DFT results

crystal  symmetry  theory  remark  formation energy from the elements [eV/atom]
Ag₃Al₄GaSr₂  #115  HSE06  -  -0.27
S₃TaTeW  #8  HSE06+D3(BJ)  doubtful: it includes the strain energy of another functional's geometry  -0.88
NiPt₂  #139  optB86b-vdW  doubtful: it includes the strain energy of another functional's geometry  -0.07
C₃Nb₅Se₆Ta  #8  r²SCAN+D3(BJ)  -  -0.93
I₃InMn  #12  optB88-vdW  not the ground state; doubtful: it includes the strain energy of another functional's geometry  -0.82
CuHfPd₂  #59  PBEsol  -  -0.64
CHf₂N  #129  MACE-MPA-0 (machine-learned potential)  -  -1.46
Co₂Rh₇  #162  r²SCAN+rVV10  not the ground state  0.04
Cs₂Na₄Rb₂S₃Se  #107  HSE06  -  -1.15
CaScTaIr2  I-4m2  MS-B86bl  doubtful: it includes the strain energy of another functional's geometry  -0.52
Ir₄N₅P₃  #1  HSE06  -  -0.06
Al₃As₃GaInSb₂  #21  PET-OMat-S+D3(BJ) (machine-learned potential)  -  -0.18
Mn₃Ni₂Re₃Si₈Y₄  #121  HSE06  -  -0.64
HgSe₂Te₂Zn₃  #160  r²SCAN+rVV10  -  -0.50
CdGe₂Mg₃  #224  HSE06  doubtful: it includes the strain energy of another functional's geometry  -0.22
Mg₃O₆W  #148  HSE06  -  -2.57
CV₃  #62  r²SCAN  -  -0.41
MgHg4SeTe4  Imm2  LDA  doubtful: it includes the strain energy of another functional's geometry  -0.27
Co₄Nb₃P₄Ta  #6  PBEsol  -  -1.00
Ba2Ca2SbBiS  I4mm  r²SCAN  -  -1.60
BiBr₃La₂O₆Sn₃  #8  r²SCAN  -  -2.15
MoTa₂  #139  HSE06  doubtful: it includes the strain energy of another functional's geometry  -0.18
InNb₂O₈Sb  #5  r²SCAN  -  -2.35
O₄Sn₂Ti  #135  mBEEF  doubtful: it includes the strain energy of another functional's geometry  -2.21